Simulation summary

| crystal | symmetry | system | theory | result |
|---|---|---|---|---|
| In2NP | #156 | +1.5% biaxial strain in the (0001) plane | r2SCAN | cell length a 3.910 Å; c-axis lattice parameter 12.49 Å; ρ_calc 5.514 g/cm^3; nearest-neighbor distance averaged over all atoms 2.300 Å; minimum first-shell distance around N 2.148 Å; maximum first-shell bond length around nitrogen 2.316 Å |
| chromium ditelluride (CrTe2) | #205 | - | HSE06 | density of states within about 0.4 eV of the Fermi energy 0.346 states/eV per atom; spin polarization near the Fermi level 78.36 %; max. atomic spin moment m_s 4.022 μ_B |